Computed values

Q: What does r2SCAN give for Au<sub>4</sub>PdCa<sub>5</sub> in P4/mmm?
A: The nearest neighbours (Ca–Pd) is 3.06 Å and the nearest neighbours (Ca–Au) is 3.10 Å.